Task: estimate the LC-ωPBE-D3(BJ)/SMD//B3LYP-D4 result for the aqueous cleavage of the Si-Si bond of SiF3-SiH2BH3⁻ (a cluster model of boron-doped silicon) by F⁻ (with 3 extra explicit water molecules and 1 M etchant, via an associative route other than the lowest route identified) (remark: this method missed its lab check; rough, as a constrained structure stands in for a saddle; continuum solvation is poor at so high a charge).
Answer: maximum Gibbs energy rise from the reactants or any minimum to a later transition state at 25 °C 144.2 kJ/mol

Q: What does ωB97M-V/SMD//B3LYP-D4 give for the aqueous cleavage of the In-O bond of In(OH)2(H2O)-OZn(OH)(H2O)2 (a cluster model of an oxide of In, Ga, Zn or Sn, such as IGZO or ITO) by acid hydrolysis with H3O⁺ (1 M etchant, +3 explicit H2O, hydrolytic cleavage) (remark: this method missed its lab check; the metal has fewer neighbors than in many solids, so may react far more easily than its film; the metal may hold too few waters; ωB97M-V's barriers on metals are below measured ones; forms with a further bridge, which can be much lower, were left out)?
A: The maximum Gibbs energy rise from the reactants or any minimum to a later transition state at 25 °C is 38.8 kJ/mol and the lg(k/s⁻¹) per bond from Eyring theory at 25 °C and c(etchant) = 1 mol/L is 6.0.

Q: What does ωB97M-V/C-PCM//B3LYP-D4 give for the reaction in which water, assisted by HF, cleaves the Ge–F bond of [GeF$_4$-F]⁻ in aqueous solution (1 M etchant, 3 more waters treated explicitly, associative channel) (remark: this method missed its lab check)?
A: The Gibbs free energy barrier at 25 °C (largest rise from the reactants or any preceding minimum, including off-path minima) is 64.8 kJ/mol and the lg(k/s⁻¹) per bond from Eyring theory at 25 °C and c(etchant) = 1 mol/L is 1.4.

Q: What does r2SCAN-D4/SMD//B3LYP-D4 give for the aqueous cleavage of the Si-Si bond of SiH2F-SiH3 (a cluster model of silicon) by HF2⁻ with NH4⁺ (3 further explicit waters, etchant at 1 mol/L, its parts already together, associative path) (remark: this method missed its lab check)?
A: The maximum Gibbs energy rise from the reactants or any minimum to a later transition state at 25 °C is 71.7 kJ/mol and the common logarithm of the transition-state theory (TST) rate per bond per second with 1 molar pre-associated etchant at 25 °C is 0.2.

Task: estimate the LC-ωPBE-D3(BJ)/SMD//B3LYP-D4 result for Si-C bond cleavage of the Si(OH)$_3$-CF$_3$ cluster by the OH⁻ anion in aqueous solution (pristine or plasma-exposed low-k film model) (1 M etchant, 3 more waters treated explicitly, associative channel) (remark: this method missed its lab check).
Answer: maximum Gibbs energy rise from the reactants or any minimum to a later transition state at 25 °C 51.3 kJ/mol and lg(k/s⁻¹) per bond from Eyring theory at 25 °C and c(etchant) = 1 mol/L 3.8

Task: estimate the ωB97M-V/SMD//B3LYP-D4 result for the Ge(OH)$_3$-GeH$_3$ + ClO⁻ reaction (aqueous Ge-Ge oxidation, cluster model of Ge) (3 additional explicit water molecules, 1 M etchant, stepwise oxidation, alternative to the lowest pathway found) (remark: this method missed its lab check; only the oxidant's O transfer was searched, and its Cl transfer may be much faster; ωB97M-V's barriers for Ge and SiGe are far above those from measured etch rates).
Answer: maximum Gibbs energy rise from the reactants or any minimum to a later transition state at 25 °C 82.7 kJ/mol

Q: What does PBE0-D3(BJ)/SMD//B3LYP-D4 give for the aqueous cleavage of the Ge-Si bond of Ge(SiH3)3-SiH3 (a cluster model of SiGe) by OH⁻ with N(CH3)4⁺ (3 further explicit waters, etchant at 1 mol/L, its parts already together, direct path with no adduct) (remark: this method missed its lab check; ωB97M-V's barriers for Ge and SiGe are far above those from measured etch rates)?
A: The maximum Gibbs energy rise from the reactants or any minimum to a later transition state at 25 °C is 124.6 kJ/mol and the common logarithm of the transition-state theory (TST) rate per bond per second with 1 molar pre-associated etchant at 25 °C is -9.0.

Q: What does DLPNO-CCSD(T)/CBS//B3LYP-D4 plus ωB97M-V/SMD solvation give for HF attack on the Si-O bond of the cluster Si(OH)$_3$-OC$_2$H$_5$ representing deposited SiO$_2$, aqueous phase (with 3 extra explicit water molecules and 1 M etchant, via an associative route other than the lowest route identified) (remark: this method missed its lab check)?
A: The maximum Gibbs energy rise from the reactants or any minimum to a later transition state at 25 °C is 73.8 kJ/mol.

Task: estimate the LC-ωPBE-D3(BJ)/SMD//B3LYP-D4 result for H$_3$O⁺-driven hydrolytic Si–C bond breaking in aqueous solution for SiF$_3$–C$_2$H$_5$, a cluster model of an unexposed or plasma-treated low-k film (1 M etchant, 3 more waters treated explicitly, associative channel) (remark: this method missed its lab check; probably too high, as the hydronium must stay beside the bond).
Answer: maximum Gibbs energy rise from the reactants or any minimum to a later transition state at 25 °C 179.7 kJ/mol and lg(k/s⁻¹) per bond from Eyring theory at 25 °C and c(etchant) = 1 mol/L -18.7

Task: estimate the ωB97M-V/C-PCM//B3LYP-D4 result for the aqueous cleavage of the Ge-Ge bond of Ge(GeH3)(OH)2-GeH3 (a cluster model of germanium) by water (4 further explicit waters, in pure water, associative path) (remark: this method missed its lab check; ωB97M-V's barriers for Ge and SiGe are far above those from measured etch rates).
Answer: maximum Gibbs energy rise from the reactants or any minimum to a later transition state at 25 °C 144.4 kJ/mol and log₁₀(k$_{TST}$/s⁻¹) per bond (pure H₂O, 25 °C) -12.5

Q: What does ωB97M-V/SMD//B3LYP-D4 give for the aqueous cleavage of the Si-O bond of Si(OH)3-OPO(OH)2 (a cluster model of phosphosilicate glass) by HF with H3PO4 (associative alternative to the most favorable pathway found, 1 M etchant as a preformed complex, 3 added explicit waters) (remark: this method missed its lab check)?
A: The maximum Gibbs energy rise from the reactants or any minimum to a later transition state at 25 °C is 47.8 kJ/mol.

Task: estimate the ωB97M-V/SMD//B3LYP-D4 result for the aqueous cleavage of the Si-N bond of SiCl(OH)2-NHSiH3 (a cluster model of nitride with leftover Cl) by HF with H3PO4 (associative route in 1 M pre-associated etchant with 3 extra explicit solvent waters) (remark: this method missed its lab check; ωB97M-V's Si-N barriers are far below those from measured etch rates).
Answer: maximum Gibbs energy rise from the reactants or any minimum to a later transition state at 25 °C 47.6 kJ/mol and common logarithm of the transition-state theory (TST) rate per bond per second with 1 molar pre-associated etchant at 25 °C 4.5